Computed values

| formula | case | theory | remark | ground-state QTAIM charge of O [e] | final-state Bader charge of O, including the core-hole charge [e] |
|---|---|---|---|---|---|
| hydroxylated wurtzite ZnO(0001), with 5.6 bridging OH per nm² | surface O atom (bonded to H and Zn; accepting an H bond from O; 0.6 Å above the adsorbate-free surface's top heavy atom) beside the adsorbed product of the step O-SnMe3* + H2O → O-SnMe2(OH)* + CH4 (earlier: SnMe4 binds at O-H and loses Me as CH4), coverage 0.92 per nm² | r2SCAN on r2SCAN+rVV10 geometries | the slab has an unscreened polarization field; the product may have lower forms | -1.29 | -0.80 |
| amorphous HfO2 surface with OH at an areal density of 6.7 nm⁻² | surface O atom (bonded to H and 3 Hf; 2.5 Å below the adsorbate-free surface's top heavy atom) beside intact adsorbed SiMe2Cl2, surface coverage 0.84 nm⁻² | r2SCAN on r2SCAN+rVV10 geometries | one small patch, and a learned potential made the glass; at best metastable, as a reacted form is lower; a bond of the surface opens | -1.37 | -0.88 |